DFT results

compound, space group, system, method, remark, surface energy [J/m²]
orthorhombic MnScGaS4, #62, (100) facet, DFT (r2SCAN), -, 0.37
triclinic CuAl3SiAs4Te, #1, (-122) facet, DFT (r2SCAN), may be polar, 0.71
antiperovskite Sc3InN, Pm-3m, (111) surface, DFT (r2SCAN), -, 1.80
tetragonal ZnAlON, #92, (001) facet, DFT (r2SCAN), -, 0.81
tetragonal Be2SnGeP4, #82, (213) facet, DFT (r2SCAN), may be polar, 1.21
trigonal Po2Te3, #152, (10-11) facet, DFT (PBEsol), -, 0.27
Li5Ag4Sb3, P3m1, (11-20) surface, DFT (r2SCAN), -, 0.50
MoAl2, P6222, (0001) surface, DFT (r2SCAN), -, 1.87
trigonal Mg2CdO3, #164, (10-12) facet, DFT (r2SCAN), -, 0.88
hexagonal Rb2W3O9(SeO3), #173, (10-10) facet, DFT (r2SCAN), -, 0.45
Sc2HfAu6, I4/mmm, (112) surface, DFT (PBEsol), -, 1.43
orthorhombic SiO(SeO3), #62, (001) facet, r2SCAN+rVV10, -, 0.41